MgCu$_3$Zn$_2$, slab model of the (10$\bar{1}$0) surface, thickness ≈ 11 Å, Ag substituted for the outermost Cu / r²SCAN / calculated E$_g$ 0.00 eV